Relaxed structures from a DFT study of these cases:
- tetrakis(ethylmethylamido)hafnium adsorbed on amorphous Al2O3 with 7.2 F per nm²
- the reaction Hf(NEtMe)4 → Hf(NEtMe)3* + NEtMe* (Hf(NEtMe)4 = tetrakis(ethylmethylamido)hafnium) on amorphous Al2O3 with 7.2 F per nm²
- the reaction F* + Hf(NEtMe)4 → NEtMe* + HfF(NEtMe)3 (Hf(NEtMe)4 = tetrakis(ethylmethylamido)hafnium) on amorphous Al2O3 with 7.2 F per nm²

They can include metastable forms and reference structures, such as a clean host or a free molecule. Learned potentials proposed many of the starting structures, and made any amorphous part.

A slab (Al72C12F16H44HfN4O106), relaxed in r2SCAN+rVV10 with the first 104 atoms held:
255
Lattice="14.9465 0 0 -0.4733 14.8365 0 0 0 35" pbc="T T F"
H 10.179 3.767 6
H 2.469 11.185 6
H 1.038 0.044 6.198
H 8.275 7.462 6.198
H 3.041 3.541 6.731
H 10.277 10.959 6.731
O 0.355 0.411 6.761
O 10.582 3.503 6.828
O 7.592 7.829 6.761
O 2.872 10.921 6.828
H 12.92 3.476 7.071
H 5.21 10.894 7.071
O 3.419 3.941 7.52
O 10.655 11.36 7.52
H 5.532 0.909 7.611
H 12.769 8.327 7.611
O 12.959 4.206 7.703
H 6.51 6.627 7.696
O 5.249 11.624 7.703
H 13.746 14.045 7.696
O 0.908 3.279 7.923
O 9.609 5.759 7.856
O 8.144 10.697 7.923
O 1.899 13.177 7.856
O 2.869 1.349 8.008
O 5.553 1.782 8.013
O 10.106 8.767 8.008
O 12.79 9.2 8.013
O 9.796 0.95 8.106
Al 0.861 1.464 8.097
Al 9.611 2.621 8.104
O 7.967 3.343 8.13
Al 11.228 4.802 8.081
O 2.086 8.368 8.106
Al 8.097 8.882 8.097
Al 1.901 10.039 8.104
O 0.257 10.761 8.13
Al 3.518 12.22 8.081
O 6.422 5.827 8.281
O 13.659 13.245 8.281
Al 8.092 5.105 8.485
Al 0.382 12.523 8.485
Al 4.02 2.601 8.626
O 11.853 6.381 8.639
Al 11.257 10.019 8.626
O 4.143 13.8 8.639
O 14.058 1.818 8.656
O 6.348 9.236 8.656
Al 2.06 4.405 8.78
Al 10.14 7.227 8.85
Al 9.296 11.824 8.78
Al 2.43 14.646 8.85
Al 14.329 3.702 8.858
Al 6.62 11.12 8.858
O 3.364 5.818 9.201
O 10.6 13.236 9.201
Al 6.812 2.434 9.336
O 10.482 3.667 9.326
Al 14.048 9.853 9.336
O 2.772 11.086 9.326
Al 10.332 0.011 9.432
O 1.192 0.202 9.424
Al 2.622 7.429 9.432
O 8.428 7.62 9.424
O 5.396 3.583 9.509
O 0.506 5.039 9.528
Al 5.085 5.312 9.5
O 12.633 11.001 9.509
O 7.743 12.458 9.528
Al 12.322 12.73 9.5
O 2.82 3.28 9.972
O 10.057 10.698 9.972
Al 12.64 7.015 10.114
Al 4.93 14.433 10.114
O 6.635 0.832 10.174
Al 13.199 1.684 10.16
O 8.344 5.219 10.245
O 13.872 8.251 10.174
Al 5.489 9.102 10.16
O 0.634 12.638 10.245
O 11.574 0.961 10.329
O 3.864 8.38 10.329
O 13.266 3.426 10.36
O 5.556 10.844 10.36
O 3.74 0.205 10.503
O 10.977 7.623 10.503
O 8.234 2.634 10.619
O 0.524 10.052 10.619
Al 7.493 6.852 10.739
O 1.411 7.275 10.674
Al -0.216 14.27 10.739
O 8.648 14.694 10.674
Al 9.451 3.925 10.782
Al 1.741 11.344 10.782
O 5.783 6.028 10.955
O 13.02 13.446 10.955
O 13.334 5.786 11.122
O 5.624 13.205 11.122
Al 0.322 5.853 11.183
Al 7.559 13.271 11.183
O 14.385 0.993 11.252
O 6.675 8.411 11.252
Al 7.978 1.094 11.604
Al 0.268 8.512 11.604
Al 2.644 3.564 11.683
Al 12.522 4.329 11.688
Al 9.869 10.997 11.687
Al 4.803 11.756 11.687
O 10.739 4.418 11.886
O 3.014 11.847 11.881
Al 11.029 0.953 12.04
Al 10.114 7.738 12.043
Al 3.324 8.347 12.044
Al 2.891 0.301 12.051
O 1.099 4.444 12.208
O 8.535 6.927 12.228
O 8.333 11.881 12.229
O 0.828 14.347 12.226
O 9.531 1.728 12.53
O 2.75 1.998 12.47
O 1.827 9.125 12.529
O 9.98 9.431 12.475
O 12.348 2.021 12.657
O 3.977 4.262 12.657
Al 5.174 5.688 12.686
O -0.031 7.12 12.651
O 4.634 9.398 12.659
O 11.207 11.698 12.666
Al 12.422 13.113 12.688
O 7.21 14.537 12.658
Al 13.984 1.247 12.905
Al 6.267 8.661 12.906
O 3.695 6.884 12.986
O 10.948 14.329 12.962
O 11.178 6.816 13.108
O 3.482 14.23 13.12
O 5.394 1.921 13.326
O 6.654 4.773 13.324
O 12.617 9.356 13.305
O 13.908 12.191 13.331
O 12.683 4.554 13.506
O 4.987 11.932 13.458
O 6.185 7.079 13.59
O 13.434 14.502 13.586
Al 10.842 5.011 13.694
Al 7.778 6.26 13.749
Al 3.223 12.441 13.727
Al 0.089 13.676 13.748
Al 3.734 2.801 13.931
F 9.084 5.015 13.934
Al 10.954 10.252 13.943
O 14.39 2.578 13.952
Al 0.692 3.865 13.955
O 6.698 9.973 13.953
Al 13.627 10.616 14.048
Al 7.888 11.301 13.983
F 1.424 12.467 13.971
Al 6.386 3.202 14.054
Al 4.887 0.426 14.233
Al 12.101 7.885 14.206
Al 9.399 2.151 14.28
Al 1.708 9.584 14.264
Al 4.808 10.308 14.32
Al 12.503 2.838 14.366
Al 0.219 7.044 14.389
Al 7.437 14.404 14.396
O 10.752 3.236 14.471
O 3.042 10.667 14.484
O 7.781 2.45 14.626
O 0.062 9.797 14.574
O 2.087 3.135 14.676
Al 3.454 7.195 14.73
O 9.303 10.563 14.689
Al 10.67 14.597 14.7
O 9.495 0.375 14.824
O 0.051 5.287 14.78
O 1.795 7.812 14.864
O 7.292 12.692 14.899
O 8.667 7.208 15.044
O 13.489 7.17 15.025
O 0.949 14.639 15.044
O 3.676 1.353 15.083
F 4.997 3.637 15.061
Al 13.153 5.4 15.113
O 10.909 8.79 15.081
F 12.248 11.047 15.065
O 5.814 14.638 15.087
F 12.148 1.166 15.155
F 4.44 8.599 15.156
O 11.324 5.749 15.371
O 3.646 13.204 15.429
F 11.096 13.285 15.58
Al 1.984 1.486 15.655
F 3.835 5.913 15.673
Al 9.222 8.9 15.653
Al 5.509 12.921 15.689
F 5.29 11.121 15.841
F 13.025 3.779 15.861
Al 9.797 6.271 16.134
Al 2.076 13.699 16.125
F 0.835 2.042 16.728
H 6.238 1.481 16.817
F 9.023 4.993 16.848
F 8.106 9.451 16.77
H 9.953 2.162 16.885
F 1.334 12.426 16.881
F 2.706 0.249 17.142
F 9.976 7.645 17.139
H 11.035 0.246 17.353
H 8.297 2.478 17.412
H 7.396 11.67 17.355
H 4.688 1.982 17.495
H 6.103 3.054 17.592
H 9.456 12.837 17.57
N 5.833 13.074 17.595
C 5.772 2.011 17.657
C 9.234 2.012 17.706
H 5.368 10.247 17.918
N 9.084 0.599 18.018
C 6.687 11.959 18.132
H 4.019 14.07 18.054
C 10.401 0.009 18.221
H 3.931 12.298 18.241
C 4.563 13.181 18.366
C 9.914 13.343 18.423
H 10.934 12.966 18.506
H 9.641 2.58 18.556
C 5.992 10.719 18.673
Hf 6.887 14.654 18.78
N 6.138 1.387 18.92
H 6.765 10.002 18.95
H 7.312 12.342 18.97
H 10.904 0.499 19.071
H 9.384 13.067 19.339
H 4.75 13.282 19.449
H 5.693 4.092 19.56
H 5.385 10.928 19.553
H 4.389 1.981 19.902
C 5.477 1.985 20.071
C 5.938 3.407 20.372
H 7.019 3.435 20.524
H 8.501 1.286 20.711
N 7.205 14.202 20.723
H 5.666 1.347 20.939
H 6.23 12.378 21.085
H 9.911 14.508 21.221
H 5.452 3.778 21.276
C 8.37 0.452 21.417
C 6.899 13.081 21.585
H 7.793 12.519 21.885
C 9.731 0.079 21.995
H 7.726 0.84 22.222
H 10.213 0.96 22.42
H 6.398 13.416 22.504
H 9.166 14.173 22.789

A slab (Al72C12F16H44HfN4O106), relaxed in r2SCAN+rVV10 with the first 104 atoms held:
255
Lattice="14.9465 0 0 -0.4733 14.8365 0 0 0 35" pbc="T T F"
H 10.179 3.767 6
H 2.469 11.185 6
H 1.038 0.044 6.198
H 8.275 7.462 6.198
H 3.041 3.541 6.731
H 10.277 10.959 6.731
O 0.355 0.411 6.761
O 10.582 3.503 6.828
O 7.592 7.829 6.761
O 2.872 10.921 6.828
H 12.92 3.476 7.071
H 5.21 10.894 7.071
O 3.419 3.941 7.52
O 10.655 11.36 7.52
H 5.532 0.909 7.611
H 12.769 8.327 7.611
O 12.959 4.206 7.703
H 6.51 6.627 7.696
O 5.249 11.624 7.703
H 13.746 14.045 7.696
O 0.908 3.279 7.923
O 9.609 5.759 7.856
O 8.144 10.697 7.923
O 1.899 13.177 7.856
O 2.869 1.349 8.008
O 5.553 1.782 8.013
O 10.106 8.767 8.008
O 12.79 9.2 8.013
O 9.796 0.95 8.106
Al 0.861 1.464 8.097
Al 9.611 2.621 8.104
O 7.967 3.343 8.13
Al 11.228 4.802 8.081
O 2.086 8.368 8.106
Al 8.097 8.882 8.097
Al 1.901 10.039 8.104
O 0.257 10.761 8.13
Al 3.518 12.22 8.081
O 6.422 5.827 8.281
O 13.659 13.245 8.281
Al 8.092 5.105 8.485
Al 0.382 12.523 8.485
Al 4.02 2.601 8.626
O 11.853 6.381 8.639
Al 11.257 10.019 8.626
O 4.143 13.8 8.639
O 14.058 1.818 8.656
O 6.348 9.236 8.656
Al 2.06 4.405 8.78
Al 10.14 7.227 8.85
Al 9.296 11.824 8.78
Al 2.43 14.646 8.85
Al 14.329 3.702 8.858
Al 6.62 11.12 8.858
O 3.364 5.818 9.201
O 10.6 13.236 9.201
Al 6.812 2.434 9.336
O 10.482 3.667 9.326
Al 14.048 9.853 9.336
O 2.772 11.086 9.326
Al 10.332 0.011 9.432
O 1.192 0.202 9.424
Al 2.622 7.429 9.432
O 8.428 7.62 9.424
O 5.396 3.583 9.509
O 0.506 5.039 9.528
Al 5.085 5.312 9.5
O 12.633 11.001 9.509
O 7.743 12.458 9.528
Al 12.322 12.73 9.5
O 2.82 3.28 9.972
O 10.057 10.698 9.972
Al 12.64 7.015 10.114
Al 4.93 14.433 10.114
O 6.635 0.832 10.174
Al 13.199 1.684 10.16
O 8.344 5.219 10.245
O 13.872 8.251 10.174
Al 5.489 9.102 10.16
O 0.634 12.638 10.245
O 11.574 0.961 10.329
O 3.864 8.38 10.329
O 13.266 3.426 10.36
O 5.556 10.844 10.36
O 3.74 0.205 10.503
O 10.977 7.623 10.503
O 8.234 2.634 10.619
O 0.524 10.052 10.619
Al 7.493 6.852 10.739
O 1.411 7.275 10.674
Al -0.216 14.27 10.739
O 8.648 14.694 10.674
Al 9.451 3.925 10.782
Al 1.741 11.344 10.782
O 5.783 6.028 10.955
O 13.02 13.446 10.955
O 13.334 5.786 11.122
O 5.624 13.205 11.122
Al 0.322 5.853 11.183
Al 7.559 13.271 11.183
O 14.385 0.993 11.252
O 6.675 8.411 11.252
Al 7.978 1.094 11.604
Al 0.268 8.512 11.604
Al 2.642 3.564 11.683
Al 12.523 4.329 11.688
Al 9.868 10.997 11.688
Al 4.804 11.755 11.686
O 10.739 4.418 11.886
O 3.015 11.848 11.88
Al 11.032 0.954 12.037
Al 10.114 7.738 12.043
Al 3.325 8.347 12.045
Al 2.892 0.302 12.051
O 1.099 4.444 12.208
O 8.535 6.927 12.228
O 8.332 11.882 12.229
O 0.828 14.347 12.225
O 9.536 1.73 12.523
O 2.743 1.998 12.472
O 1.828 9.125 12.529
O 9.978 9.431 12.476
O 12.35 2.022 12.656
O 3.976 4.259 12.655
Al 5.172 5.687 12.685
O -0.032 7.12 12.652
O 4.634 9.398 12.661
O 11.206 11.698 12.668
Al 12.422 13.113 12.688
O 7.208 14.541 12.663
Al 13.985 1.248 12.905
Al 6.267 8.661 12.908
O 3.694 6.883 12.986
O 10.951 14.33 12.957
O 11.177 6.816 13.109
O 3.482 14.234 13.121
O 5.38 1.911 13.329
O 6.653 4.77 13.32
O 12.613 9.356 13.306
O 13.908 12.191 13.332
O 12.683 4.555 13.506
O 4.988 11.931 13.456
O 6.185 7.078 13.589
O 13.434 14.503 13.586
Al 10.842 5.011 13.693
Al 7.777 6.257 13.748
Al 3.226 12.444 13.722
Al 0.089 13.676 13.747
Al 3.729 2.794 13.932
F 9.082 5.011 13.931
Al 10.951 10.253 13.945
O 14.391 2.579 13.952
Al 6.38 3.195 14.039
Al 0.692 3.867 13.955
O 6.698 9.974 13.955
Al 13.626 10.614 14.047
Al 7.885 11.305 13.983
F 1.426 12.469 13.97
Al 12.098 7.885 14.208
Al 4.881 0.419 14.253
Al 9.401 2.151 14.271
Al 1.709 9.585 14.263
Al 4.808 10.309 14.323
Al 12.504 2.839 14.366
Al 0.217 7.047 14.389
Al 7.433 14.417 14.404
O 10.752 3.236 14.472
O 3.042 10.671 14.485
O 7.776 2.436 14.599
O 0.061 9.794 14.57
O 2.084 3.133 14.678
Al 3.454 7.195 14.73
O 9.299 10.564 14.692
Al 10.675 14.6 14.694
O 9.501 0.377 14.82
O 0.05 5.289 14.78
O 1.795 7.813 14.864
O 7.288 12.699 14.899
F 4.995 3.64 15.049
O 8.666 7.201 15.046
O 13.488 7.171 15.025
O 0.949 14.641 15.042
O 3.675 1.355 15.101
Al 13.152 5.401 15.113
O 10.905 8.79 15.082
F 12.248 11.044 15.068
O 5.817 14.651 15.111
F 12.152 1.168 15.154
F 4.438 8.599 15.155
O 11.323 5.747 15.37
O 3.653 13.219 15.417
F 11.114 13.286 15.565
Al 1.979 1.487 15.66
F 3.837 5.913 15.675
Al 9.218 8.895 15.654
Al 5.516 12.93 15.698
F 5.282 11.123 15.847
F 13.026 3.78 15.861
Al 9.795 6.264 16.136
Al 2.077 13.697 16.118
F 0.827 2.041 16.73
F 9.025 4.979 16.846
F 8.105 9.439 16.775
H 9.788 2.138 16.858
F 1.338 12.414 16.859
F 9.98 7.634 17.143
F 2.69 0.233 17.152
H 6.027 1.579 17.169
H 10.925 0.294 17.281
H 8.087 2.337 17.278
H 7.498 11.744 17.304
H 5.362 3.946 17.352
H 9.489 12.83 17.491
C 9.036 1.953 17.642
N 5.811 13.012 17.629
H 3.923 12.036 17.784
H 4.457 1.708 17.936
N 8.97 0.537 17.971
C 6.696 11.881 18.027
C 5.523 1.924 18.085
H 6.154 10.937 18.099
H 3.911 13.787 18.07
C 10.321 0.018 18.158
C 5.719 3.429 18.241
C 4.455 12.861 18.27
C 9.919 13.352 18.348
H 6.768 3.686 18.396
H 10.959 13.032 18.424
H 9.352 2.568 18.497
Hf 6.882 14.521 18.88
H 10.812 0.533 19
H 7.166 12.04 19.015
H 5.145 3.81 19.087
N 6.023 1.135 19.216
H 9.407 13.037 19.262
C 4.439 12.611 19.771
H 4.892 11.656 20.034
H 3.399 12.584 20.098
H 4.931 13.401 20.347
H 4.283 1.412 20.372
C 5.375 1.47 20.472
H 8.465 1.168 20.721
N 7.449 13.982 20.749
H 5.624 2.481 20.811
H 6.865 12.003 21.132
H 10.116 14.63 21.067
H 5.682 0.773 21.252
C 8.509 0.313 21.413
C 7.438 12.808 21.592
H 8.446 12.42 21.787
C 9.949 0.133 21.882
H 7.883 0.597 22.274
H 10.341 1.082 22.253
H 6.976 13.024 22.566
H 9.544 14.245 22.693

A slab (Al72C12F16H44HfN4O106), relaxed in r2SCAN+rVV10 with the first 104 atoms held:
255
Lattice="14.9465 0 0 -0.4733 14.8365 0 0 0 35" pbc="T T F"
H 10.179 3.767 6
H 2.469 11.185 6
H 1.038 0.044 6.198
H 8.275 7.462 6.198
H 3.041 3.541 6.731
H 10.277 10.959 6.731
O 0.355 0.411 6.761
O 10.582 3.503 6.828
O 7.592 7.829 6.761
O 2.872 10.921 6.828
H 12.92 3.476 7.071
H 5.21 10.894 7.071
O 3.419 3.941 7.52
O 10.655 11.36 7.52
H 5.532 0.909 7.611
H 12.769 8.327 7.611
O 12.959 4.206 7.703
H 6.51 6.627 7.696
O 5.249 11.624 7.703
H 13.746 14.045 7.696
O 0.908 3.279 7.923
O 9.609 5.759 7.856
O 8.144 10.697 7.923
O 1.899 13.177 7.856
O 2.869 1.349 8.008
O 5.553 1.782 8.013
O 10.106 8.767 8.008
O 12.79 9.2 8.013
O 9.796 0.95 8.106
Al 0.861 1.464 8.097
Al 9.611 2.621 8.104
O 7.967 3.343 8.13
Al 11.228 4.802 8.081
O 2.086 8.368 8.106
Al 8.097 8.882 8.097
Al 1.901 10.039 8.104
O 0.257 10.761 8.13
Al 3.518 12.22 8.081
O 6.422 5.827 8.281
O 13.659 13.245 8.281
Al 8.092 5.105 8.485
Al 0.382 12.523 8.485
Al 4.02 2.601 8.626
O 11.853 6.381 8.639
Al 11.257 10.019 8.626
O 4.143 13.8 8.639
O 14.058 1.818 8.656
O 6.348 9.236 8.656
Al 2.06 4.405 8.78
Al 10.14 7.227 8.85
Al 9.296 11.824 8.78
Al 2.43 14.646 8.85
Al 14.329 3.702 8.858
Al 6.62 11.12 8.858
O 3.364 5.818 9.201
O 10.6 13.236 9.201
Al 6.812 2.434 9.336
O 10.482 3.667 9.326
Al 14.048 9.853 9.336
O 2.772 11.086 9.326
Al 10.332 0.011 9.432
O 1.192 0.202 9.424
Al 2.622 7.429 9.432
O 8.428 7.62 9.424
O 5.396 3.583 9.509
O 0.506 5.039 9.528
Al 5.085 5.312 9.5
O 12.633 11.001 9.509
O 7.743 12.458 9.528
Al 12.322 12.73 9.5
O 2.82 3.28 9.972
O 10.057 10.698 9.972
Al 12.64 7.015 10.114
Al 4.93 14.433 10.114
O 6.635 0.832 10.174
Al 13.199 1.684 10.16
O 8.344 5.219 10.245
O 13.872 8.251 10.174
Al 5.489 9.102 10.16
O 0.634 12.638 10.245
O 11.574 0.961 10.329
O 3.864 8.38 10.329
O 13.266 3.426 10.36
O 5.556 10.844 10.36
O 3.74 0.205 10.503
O 10.977 7.623 10.503
O 8.234 2.634 10.619
O 0.524 10.052 10.619
Al 7.493 6.852 10.739
O 1.411 7.275 10.674
Al -0.216 14.27 10.739
O 8.648 14.694 10.674
Al 9.451 3.925 10.782
Al 1.741 11.344 10.782
O 5.783 6.028 10.955
O 13.02 13.446 10.955
O 13.334 5.786 11.122
O 5.624 13.205 11.122
Al 0.322 5.853 11.183
Al 7.559 13.271 11.183
O 14.385 0.993 11.252
O 6.675 8.411 11.252
Al 7.978 1.094 11.604
Al 0.268 8.512 11.604
Al 2.638 3.56 11.679
Al 12.521 4.332 11.684
Al 9.863 10.998 11.691
Al 4.806 11.751 11.676
O 10.744 4.41 11.883
O 3.015 11.855 11.869
Al 2.894 0.3 12.048
Al 11.042 0.937 12.046
Al 10.112 7.738 12.043
Al 3.329 8.349 12.048
O 1.088 4.44 12.195
O 8.536 6.924 12.222
O 8.331 11.887 12.233
O 0.823 14.358 12.241
O 9.548 1.714 12.52
O 2.73 1.997 12.48
O 1.828 9.125 12.525
O 9.975 9.431 12.476
O 12.358 2.009 12.668
O 3.961 4.262 12.654
Al 5.166 5.697 12.685
O -0.032 7.119 12.651
O 4.636 9.39 12.664
O 11.204 11.7 12.669
Al 12.427 13.107 12.698
O 7.203 14.545 12.657
Al 13.989 1.24 12.909
Al 6.266 8.662 12.909
O 3.69 6.882 12.988
O 10.959 14.325 12.998
O 11.179 6.81 13.104
O 3.48 14.241 13.12
O 5.352 1.919 13.339
O 6.637 4.769 13.314
O 12.604 9.359 13.311
O 13.911 12.191 13.347
O 4.995 11.909 13.427
O 12.688 4.54 13.504
O 6.187 7.075 13.584
O 13.455 14.505 13.611
Al 10.837 5.006 13.689
Al 7.776 6.244 13.736
Al 3.245 12.429 13.702
Al 0.104 13.67 13.772
Al 3.735 2.807 13.925
Al 0.663 3.895 13.921
F 9.075 4.984 13.886
O 14.406 2.559 13.977
Al 6.367 3.201 14.039
O 6.699 9.97 13.958
Al 10.939 10.254 13.953
Al 7.871 11.314 14.001
F 1.438 12.476 13.953
Al 13.619 10.61 14.055
Al 12.089 7.887 14.207
Al 4.869 0.421 14.26
Al 9.397 2.148 14.259
Al 1.713 9.585 14.262
Al 4.826 10.319 14.337
Al 12.493 2.829 14.374
Al 0.209 7.069 14.392
Al 7.409 14.412 14.396
O 7.771 2.435 14.548
O 10.747 3.23 14.475
O 3.049 10.662 14.479
O 0.056 9.77 14.55
O 2.049 3.149 14.654
Al 3.455 7.201 14.736
O 9.288 10.559 14.697
Al 10.649 14.596 14.736
O 0.044 5.3 14.774
O 9.475 0.389 14.854
O 1.795 7.816 14.866
O 7.27 12.711 14.9
F 4.972 3.652 15.043
O 8.682 7.167 15.02
O 13.477 7.174 15.026
O 3.654 1.354 15.116
Al 13.145 5.404 15.11
O 10.893 8.786 15.079
F 12.237 11.058 15.065
O 0.989 14.637 15.119
O 5.803 14.663 15.11
F 12.139 1.166 15.175
F 4.444 8.597 15.162
O 11.32 5.735 15.364
O 3.661 13.163 15.37
Al 1.952 1.536 15.523
Al 9.197 8.871 15.632
F 3.808 5.898 15.663
F 11.035 13.317 15.676
Al 5.479 12.968 15.782
F 13.034 3.777 15.858
F 5.311 11.149 15.861
Al 9.791 6.249 16.136
Al 2.129 13.617 16.134
F 7.993 9.318 16.692
F 1.261 12.333 16.725
F 9.019 4.949 16.811
H 7.292 1.332 16.868
F 1.191 1.843 16.958
H 6.054 3.467 17.141
F 9.966 7.623 17.133
H 7.665 11.46 17.148
H 7.525 14.057 17.347
F 2.783 14.576 17.391
H 8.339 2.614 17.488
H 3.764 3.463 17.476
C 7.485 1.978 17.725
N 5.603 13.274 17.681
C 6.268 2.834 18.012
C 7.827 12.047 18.049
H 3.889 12.104 18.145
H 8.896 12.26 18.112
C 7.064 13.359 18.053
N 5.083 2.056 18.337
H 5.396 11.207 18.269
C 3.909 2.917 18.418
C 4.939 12.183 18.444
H 7.755 1.356 18.581
H 3.009 2.333 18.609
H 6.491 3.539 18.831
Hf 4.948 0.13 18.921
H 7.568 11.418 18.901
H 7.15 13.827 19.037
H 1.944 13.014 19.113
H 4.013 3.666 19.217
H 4.98 12.361 19.526
H 0.807 14.306 19.471
C 1.7 13.786 19.843
N 2.821 14.678 20.082
H 8.933 0.594 20.324
H 6.908 2.121 20.408
N 6.183 0.173 20.555
H 1.883 2.164 20.585
H 1.417 13.27 20.772
C 7 1.261 21.072
C 3.144 0.566 21.341
C 8.476 0.916 21.263
H 4.741 13.313 21.348
H 0.984 0.863 21.367
C 1.902 1.451 21.41
H 4.032 1.186 21.492
H 6.508 13.243 21.47
C 5.639 13.914 21.513
H 9.026 1.787 21.623
H 8.609 0.115 21.992
H 6.592 1.581 22.046
H 2.639 14.687 22.181
H 1.893 2.009 22.349
H 5.576 14.3 22.54
